Calculated properties

- Ga-Zn-O in the amorphous phase (Ga:Zn at. ratio 2:1), O atom (bonded to 3 Zn at 1.81 to 1.91 Å), defect-free, quenched sample 2: r²SCAN (remark: such values missed their lab check; a learned potential made the glass) ¹⁷O quadrupole coupling constant (C_Q) 5.22 MHz, ηQ 0.21
- gas-phase reaction Ti(C5Me5)(OMe)3 + HF → TiF(OMe)3 + C5Me5H: ωB97M(2)//PBE0-D3(BJ) (remark: not checked against measurements) reaction enthalpy at 298 K -25.3 kJ/mol
- Pca2₁ ZrO2 with 3.12% Ba on cation sites, compensated by vacancies on 1.56% of O sites, (111) film at -2% biaxial strain, one quasi-random Zr31BaO63 cell: LDA (remark: not checked against measurements) mean strain-clamped static permittivity, electronic plus ionic 24.0, static dielectric constant perpendicular to the film plane at constant strain 25.1, one third of the trace of the optical dielectric tensor 5.49, εaa(0) at fixed strain, a being the long axis 20.6, clamped static relative permittivity along b 24.4, static dielectric constant along the polar c axis at fixed strain 27.1
- initially bare Pd(110), after adsorbing 2.3 Cl per nm², removal of one surface atom as Pd(g), 0.86 nm² cell: rev-vdW-DF2//r2SCAN+rVV10 (remark: not checked against measurements; an upper bound; its electronic state is in doubt; r2SCAN+rVV10's magnetism here may be an artefact) energy of removal at the most favourable site found, using surface ligands where any are needed 4.27 eV
- the gas-phase dissociation Nb(OH)2 → Nb(OH) + OH: ωB97M-V//ωB97X-D3(BJ) (remark: not checked against measurements) energy required to break the bond at T = 0 K 5.51 eV
- monoclinic HfO2, pair made of titanium on the hafnium site and a missing oxygen atom (Ti_Hf–v_O), charge -1, spin 1/2, on the O site with 3 Hf at a mean 2.08 Å, about C1 symmetry, nucleus: O with 2 Hf at 2.02 to 2.09 Å and 1 Ti at 2.04 Å, 2.04 Å from the atom with the most spin: PBEsol on HSE06 geometries (remark: the sign means little, as η is near 1) ¹⁷O quadrupolar coupling constant CQ 0.57 MHz
- bare Mo(110), (diisopropylamino)silane adsorbed on a full inhibitor layer of butanethiol (bound by BuSH → C4H9S* + ½ H2; 5.9 per nm²), 1.54 nm² cell: transition-state theory on optB88-vdW//r2SCAN+rVV10 (remark: not checked against measurements; with estimated vibrations) common logarithm of k_des in s⁻¹ for the molecularly adsorbed species leaving intact at 150 °C 12.3
- tellurium-doped ZrO2, antipolar orthorhombic phase (Pbca), dopant concentration 3.12% of cation sites, stress-free, one quasi-random Zr31TeO64 cell: r2SCAN+rVV10 (remark: not checked against measurements) energy relative to the polar o-phase (Pca2_1) -9.2 meV per formula unit
- Pca2₁ HfO2 with 6.25% In on cation sites, compensated by vacancies on 1.56% of O sites, (111) film at 0% biaxial strain, one quasi-random Hf30In2O63 cell, single domain, axis 1 the long one and 3 along the polarization as counted from fluorite: r²SCAN (remark: not checked against measurements) effective thin-film piezoelectric coefficient d33,f (substrate-clamped, along the surface normal) -1.90 pm/V
- MoSi2 (#139), free-standing 3.13 nm thick (001) film, 24 atomic layers, both faces Si-terminated and cut 1.29 Å above the next Mo layer: RPBE on rescaled r2SCAN geometries (remark: this method missed its lab check on elements' work functions) work function 4.42 eV
- F⁻ attack on Ge(OH)3-H in water with cleavage of the Ge–H bond, 3 further explicit waters, etchant at 1 mol/L, an alternative to the lowest path found, associative path: DLPNO-CCSD(T)/CBS//B3LYP-D4 plus ωB97M-V/SMD solvation (remark: this method missed its lab check; ωB97M-V's barriers for Ge and SiGe are far above those from measured etch rates) Gibbs free energy barrier at 25 °C (largest rise from the reactants or any preceding minimum) 171.8 kJ/mol
- a-InGaZnO (In:Ga:Zn = 2:1:2), In atom (neighbours O at 2.08, 2.13, 2.14, 2.14 and 2.16 Å; nearest metal Ga at 3.12 Å; 4.3 Å from the defect) at an O vacancy (charge +1; the missing O was bonded to 1 In and 2 Ga; nearest metals Ga at 1.6 Å, Ga at 2.0 Å, In at 2.5 Å, Zn at 3.4 Å and Zn at 3.5 Å): LAK on r2SCAN geometries (remark: not checked against measurements; a learned potential made the glass; the structure isn't a minimum in HSE06; it may ionize in a larger cell; the isotropic part lacks core polarization; this form is never the stable one in HSE06) isotropic hyperfine constant A_iso of ¹¹⁵In 67.5 MHz, ¹¹⁵In HFCC (smallest-magnitude principal component) 65.8 MHz, principal hyperfine parameter Aii of ¹¹⁵In (second largest in magnitude) 66.2 MHz, principal hyperfine parameter Aii of ¹¹⁵In (largest in magnitude) 70.4 MHz
- the reaction Ta(Cp)* + H* → Ta* + CpH* on Si-terminated TaSi2(10-12): optB88-vdW//rev-vdW-DF2 (remark: this method puts whole depositions too far uphill) ΔEr (each adsorbed species calculated separately) 2.37 eV
- unsupported 5-cation-layer (111) slab cleaved from ferroelectric o-Hf0.5Zr0.5O2 (Pca21), polar axis c, Hf and Zr in alternate planes, with 3 NH3 taken up on each face per 45 Å² cell: LDA on r2SCAN+rVV10 geometries (remark: not checked against measurements) parent-crystal ΔE vs. bulk monoclinic (P21/c) 43.3 meV per cation
- InN (P63mc), Tl on In's site at the I1 stacking fault on (0001), charge 0: r²SCAN (remark: not checked against measurements) ΔE_seg (site adjacent to the fault plane, nearest position, negative = segregation favored) -0.016 eV, ΔE_seg (most favorable site near the fault, negative = segregation favored) -0.027 eV, change in fault energy per 1% of sites, estimated for a dilute random solid solution -0.4 mJ/m²
- adsorbate-free monoclinic WO3(001) surface, ordered monolayer of the alcohol C12H26O (R-OH → RO* + H*, R = dodecyl, H* on a surface anion), 1.84 molecules per nm², 1 per cell: rev-vdW-DF2 (remark: this kind of calculation missed its lab check; such changes were mostly too negative; protons moved, so the layer isn't quite the equation's product) vacuum level shift ΔE_vac on coating, excluding band bending -1.10 eV
- β-Si3N4, pair made of phosphorus on the silicon site and phosphorus on the silicon site (P_Si–P_Si), charge -1, spin 1/2, about C1 symmetry, nucleus: N with 3 Si at 1.72 to 1.74 Å, 3.04 Å from the atom with the most spin: HSE06 (remark: this charge is never the stable one) ¹⁴N Fermi contact hyperfine constant 4.56 MHz, dipolar hyperfine coupling T of ¹⁴N (A∥ = A_iso + 2T) 1.74 MHz, CQ(¹⁴N) -2.46 MHz, quadrupolar asymmetry parameter ηQ 0.15, ∫(ρ↑ − ρ↓) dV over the atom's Voronoi cell 0.042 electrons, s-projected spin magnetization within the atom's PAW sphere 0.002 electrons
- Pca2₁ Hf0.5Zr0.5O2 with 6.25% Y on cation sites, compensated by vacancies on 1.56% of O sites, (001) film at 0% biaxial strain, one quasi-random Hf15Zr15Y2O63 cell, uniform polarization reversal with oxygen crossing the cation planes, through Pbcm: r2SCAN+rVV10 V/N_cation at the transition state 33.15 Å^3, calculated E_gap (at the transition state) 3.87 eV
- HCOO_ads on tungsten (110): r2SCAN+rVV10//rev-vdW-DF2 (remark: the same calculation in rev-vdW-DF2 missed its lab check) reaction energy to form it from the gases H2O, CH4 and H2 -0.21 eV
- reaction Ir(acac)3* → Ir(CH3C(O)CHC(CH2)O)(acac)2* + H* on Al/Ir-terminated IrAl(110), acac: acetylacetonate: r2SCAN+rVV10//rev-vdW-DF2 (remark: the same calculation in rev-vdW-DF2 missed its lab check) barrier height from the adsorbed reactant to the transition state 0.37 eV, apparent activation energy relative to the gas-phase reactant -1.19 eV
- bromine–rhodium neutral-atom pair in isolation, lowest electronic state found, classical scattering by the repulsive part of the potential, by centre-of-mass energy: scalar-relativistic Hartree-Fock (remark: not checked against measurements) elastic momentum-transfer cross section Qm at 100 eV 4.59 Å², elastic momentum-transfer cross section Qm at 300 eV 2.97 Å², elastic momentum-transfer cross section Qm at 1000 eV 1.63 Å², elastic momentum-transfer cross section Qm at 3000 eV 0.852 Å²
- Pca2₁ Hf0.5Zr0.5O2 with 12.5% La on cation sites, compensated by vacancies on 3.12% of O sites, stress-free, one quasi-random Hf14Zr14La4O62 cell, uniform polarization reversal with oxygen crossing the cation planes, through Pbcm: r²SCAN (remark: not checked against measurements; includes an atom's hop to another site) switching barrier Eb 178.1 meV per formula unit, energy of the switched state relative to the initial state, with the dopant sites unchanged 50.5 meV per formula unit, c-axis spontaneous polarization, half the polarization change on switching 73.8 μC/cm²
- gas-phase reaction BMe2(OSiH3) → BMe(OSiH3) + Me: PBE0-D3(BJ) R(B-C_LG) in the reactant, LG = leaving group 1.575 Å, Wiberg-Mayer bond order to the leaving group (total) 1.00, relaxed force constant of the breaking bond 357 N/m, atoms-in-molecules (AIM) charge on the leaving ligand in the reactant -0.67 e, De to unrelaxed fragments 481 kJ/mol
- dimerized Si(100) (2×1) with a single Br chemisorbed on every dimer atom, one impact of a neutral 15 eV Ar atom, incident along the normal, on a line that passes 0.93 Å from Br 2.1 Å above the top and 0.70 Å from Si at the top, slab at 0 K: r2SCAN+rVV10 on r2SCAN geometries (remark: not checked against measurements; one trajectory, not a mean) energy of the relaxed post-impact slab and all outgoing species at rest, relative to the initial slab plus the isolated projectile 3.32 eV
- an isolated pair of neutral Al and Zr atoms, lowest electronic state found, relative to the separate atoms: scalar-relativistic Hartree-Fock (remark: not checked against measurements) interatomic potential at 1.8 Å 5.395 eV, interatomic potential at 2 Å 2.046 eV, interatomic potential at 2.2 Å 0.299 eV, interatomic potential at 2.4 Å -0.524 eV
- fluorine–cobalt neutral-atom pair in isolation, lowest electronic state found, relative to the separate atoms: scalar-relativistic r2SCAN (remark: not checked against measurements) interatomic potential at 0.4 Å 951.6 eV, interatomic potential at 0.45 Å 658.6 eV, interatomic potential at 0.5 Å 464.0 eV, interatomic potential at 0.6 Å 244.7 eV
- the gas-phase reaction Ti(OtBu)4 + HF → TiF(OtBu)3 + tBuOH: ωB97M(2)//PBE0-D3(BJ) (remark: not checked against measurements) reaction enthalpy at 298 K -37.3 kJ/mol
- reaction in water of the OH⁻ anion with the silicon nitride model compound Si(NH2)F2-N(SiH3)2 to break the Si–N bond, 3 further explicit waters, etchant at 1 mol/L, associative path: ωB97M-V/SMD//B3LYP-D4 (remark: this method missed its lab check; in ωB97M-V/SMD it lies below a neighboring minimum, so is no barrier from that side) free energy of the H-transfer transition state TS4 relative to the isolated reactants at 25 °C -5.4 kJ/mol
- gaseous SiOBr2⁻, doublet, anion of: dibromooxosilicon: ωB97X-D3(BJ) net atomic charge of silicon in the Hirshfeld scheme 0.13 e, net atomic charge of oxygen in the Hirshfeld scheme -0.56 e, Hirshfeld charge per Br atom -0.29 e, Hirshfeld atomic spin population of silicon 0.57, Hirshfeld atomic spin population of oxygen 0.15, Hirshfeld Nα − Nβ for each Br atom 0.14
- silicon–cobalt neutral-atom pair in isolation, lowest electronic state found, spin-unrestricted: scalar-relativistic r2SCAN ⟨S^2⟩ at 1.1 Å separation 0.75, ⟨S^2⟩ at 1.2 Å separation 0.76, ⟨S^2⟩ at 1.3 Å separation 0.76, ⟨S^2⟩ at 1.4 Å separation 0.76, ⟨S^2⟩ at 1.5 Å separation 0.79, ⟨S^2⟩ at 1.6 Å separation 0.83
- Ru2Al3 (#139), F trapped at a vacancy of Ru, F next to 5 Al, including the vacancy's formation, F taken from F2 gas, removed Ru referred to the pure element: PBEsol on rescaled r2SCAN geometries (remark: not checked against measurements) E_sol (no ZPE) -0.80 eV, dissolution energy with r2SCAN zero-point correction -0.80 eV
- one K atom on unsupported monolayer h-BN with a four-atom pore (one B and its three neighbours missing): HSE06+rVV10 on r2SCAN+rVV10 geometries (remark: the same calculation in r2SCAN+rVV10 missed its lab check) maximum binding energy over all sites, relative to the free atom (positive = bound) 0.72 eV, transition-state energy relative to the isolated atom, for passage through the sheet 1.80 eV, energy of the lowest-energy site referenced to the adatom on the pristine sheet -0.53 eV, transition-state energy for passing through the sheet, relative to an adatom on the pristine sheet 1.99 eV